DFT results

MgO in Fm3̄m, pair made of a titanium substitutional on magnesium and an oxygen vacancy defect, charge 0, spin 1, about C4v symmetry, nucleus: Mg with 6 O at 2.09 to 2.11 Å, 3.07 Å from the atom with the most spin, mean of 4 alike; HSE06 (remark: the isotropic part lacks core polarization); principal ²⁵Mg hyperfine value (smallest in size) -0.18 MHz; principal ²⁵Mg hyperfine value (middle in size) -0.20 MHz; principal ²⁵Mg hyperfine value (largest in size) -0.62 MHz